First-principles data

transition-state theory with Eckart tunneling on r2SCAN-D4//ωB97X-D3(BJ) gives the gas-phase silylation WOCl4 + Si2Cl6 → WO(SiCl3)Cl3 + SiCl4 (remark: not checked against measurements) a log10 of the rate constant in cm³ molecule⁻¹ s⁻¹ (100 °C, high-pressure limit) of -44.5, a log10 of the rate constant in cm³ molecule⁻¹ s⁻¹ (200 °C, high-pressure limit) of -38.4, a log10 of the rate constant in cm³ molecule⁻¹ s⁻¹ (300 °C, high-pressure limit) of -34.4 and a log10 of the rate constant in cm³ molecule⁻¹ s⁻¹ (400 °C, high-pressure limit) of -31.6.
transition-state theory with Eckart tunneling on PW6B95-D3(BJ)//ωB97X-D3(BJ) gives the abstraction SiCl(CH$_3$)$_3$(g) + Cl(g) → SiCl(CH$_2$)(CH$_3$)$_2$(g) + HCl(g) a log10 of the rate constant in cm³ molecule⁻¹ s⁻¹ (100 °C, high-pressure limit) of -9.8, a log10 of the rate constant in cm³ molecule⁻¹ s⁻¹ (200 °C, high-pressure limit) of -10.1, a log10 of the rate constant in cm³ molecule⁻¹ s⁻¹ (300 °C, high-pressure limit) of -10.3 and a log10 of the rate constant in cm³ molecule⁻¹ s⁻¹ (400 °C, high-pressure limit) of -10.4.